Simulation summary

Task: estimate the PBEsol result for the band of the antisymmetric Si-O stretch of O bonded to two Si (one mode per cell) at the reacting site after the step O-H* + SiMe3(NEt2) → O-SiMe2(NEt2)* + CH4 on amorphous SiO2 with 4.1 OH per nm² (1.5 nm² cell) (remark: not checked against measurements; one small patch, and a learned potential made the glass; the product may have lower forms).
Answer: infrared band strength per cell for out-of-plane polarisation 250 km/mol

Task: estimate the HSE06 ΔSCF on r2SCAN+rVV10 geometries result for a Br atom (bonded to Si, and to 2 Hf of the surface) of intact adsorbed SiBr4 on hydroxylated (-111) surface of monoclinic HfO$_{2}$ with 2.3 terminal and 2.3 bridging OH groups per nm² (0.76 nm⁻² coverage) (remark: not checked against measurements; partly dissociated, with a bond stretched by over 18%; at best metastable, as a reacted form is lower).
Answer: Br 3d5/2 core-level shift (CLS) from the line of Br bound to Si in gas-phase SiBr$_{4}$ -2.81 eV

Q: What does optB88-vdW//rev-vdW-DF2 give for the step NH$_{3}$* → NH$_{2}$* + H* on DMBD-precovered Ru(10-15) (1.2 DMBD/nm²) (1.69 nm² cell, dmbd: 2,3-dimethylbutadiene) (remark: not checked against measurements)?
A: The ΔE$_{rxn}$ (species adsorbed separately) is -0.72 eV.

Task: estimate the r2SCAN ΔSCF on r2SCAN+rVV10 geometries result for a Cl atom (bonded to Mo; Cl-Mo 2.56 Å) of intact adsorbed MoO2Cl2 on GaN(10-10) slab with each top Ga terminated by a single NH$_{2}$ and each top N by a single H (1.01 nm⁻² coverage) (remark: not checked against measurements).
Answer: Cl 2p3/2 core-level shift (CLS) from the line of Cl bound to Mo in gas-phase MoO$_{2}$Cl$_{2}$ -4.46 eV, initial-state component of the Cl 2p3/2 binding energy shift with respect to Cl bound to Mo in gaseous MoO$_{2}$Cl$_{2}$ -3.14 eV and Cl 2p3/2 core-level shift minus its initial-state part, relative to Cl bonded to Mo in gas-phase MoO$_{2}$Cl$_{2}$ -1.32 eV